Simulation summary

Crystal	System	Theory	Remark	Result
gaseous TiBr⁺	triplet, cation of: titanium monobromide	B2GP-PLYP-D3(BJ)//ωB97X-D3(BJ)	the singlet is spin-contaminated, so the true gap is probably about twice this	S–T gap E_singlet − E_triplet (without ZPVE) 0.42 eV
near-interface N_O in an a-HfO2/a-InGaZn4O7 stack	in the amorphous InGaZn4O7, 6.7 Å away from interface 1	TASK	one site in one model; shallow levels aren't counted; includes a wider rearrangement of the stack	q(EF = E_VBM), a-InGaZn4O7 3 e; q at EF = E_CBM of amorphous InGaZn4O7 -1 e
c-Si	substitutional Mn atom (Mn_Si), total magnetic moment 3 μB for q = 0 and 4 μB for q = -1	hybrid DFT (HSE06)	may be a broken-symmetry spin state; such energies were too low in their lab check	vertical luminescence energy for conduction-band electron capture, initial defect charge 0 0.42 eV; vertical photoionisation energy for electron release from charge state -1 0.63 eV; vertical photoluminescence energy for hole capture at charge -1 0.52 eV; optical ionization energy (vertical) for hole detrapping from charge 0 0.72 eV
non-crystalline Al2O3 with 7.2 surface OH groups per square nanometer	reaction Mo(CO)6 → Mo(CO)5* + CO at a full inhibitor layer of aniline (bound by aniline + OH* → C6H6N* + H2O; 4.5 per nm²), less one molecule per cell,, 1.11 nm² surface unit cell	ωB97M-V//r2SCAN+rVV10	not checked against measurements; one patch of a glass that a learned potential made; the slab has a lower form	ΔE_rxn (separated reactants → adsorbed products) 1.66 eV; reaction energy to the fully separated products, referenced to the separated reactants 1.85 eV
amorphous indium gallium zinc oxide with an atomic ratio of In:Ga:Zn = 2:3:1	O atom (bonded to 1 In, 1 Ga and 1 Zn; 3.52 Å from the defect) at an O vacancy (charge 0; the missing O was bonded to 2 In, 1 Ga and 1 Zn; nearest metals Ga at 1.6 Å, In at 1.7 Å, Zn at 2.1 Å, In at 2.5 Å and In at 3.5 Å)	DFT (r2SCAN)	not checked against measurements; a learned potential made the glass; with the core hole its sign may differ	O 1s binding energy shift without final-state effects, relative to the O average in the defect-free film 0.06 eV; defect-induced initial-state shift in the O 1s binding energy of the same atom -0.11 eV
CH3CCHC(CH3)O adspecies on the Al termination of CuAl2(001) (theta phase)	-	rev-vdW-DF2	-	closest C(ads)–Al(surf) contact 2.03 Å; closest O(ads)–Al(surf) contact 1.83 Å; longest C–C bond in the adsorbed species 1.54 Å; d(C–O) in the adsorbate 1.31 Å
amorphous Si3N4 film surface with NH2 and NH site densities of 4.3 and 4.3 nm⁻², respectively	reaction [C5HF6O2]* + HfCl4 → Cl* + [C5HF6O2]HfCl3 at a full inhibitor layer of hexafluoroacetylacetone (enol) (bound by Hhfac + NH2* → C5HO2F6* + NH3; 1.7 per nm²), less one molecule per cell,, 1.16 nm² surface unit cell	rev-vdW-DF2//r2SCAN+rVV10	not checked against measurements; its edge-sharing tetrahedra may be unusually reactive; one patch of a glass that a learned potential made; other bonds change too; the slab has a lower form	ΔE_rxn (separated reactants → adsorbed products) -1.04 eV; reaction energy to the fully separated products, referenced to the separated reactants -0.05 eV
Zn single atom on pristine 1T-phase HfSe2 monolayer, free-standing	-	rev-vdW-DF2 on r2SCAN+rVV10 geometries	the same calculation in r2SCAN+rVV10 missed its lab check	depth of the deepest binding site below the free-atom energy (positive if bound) 0.16 eV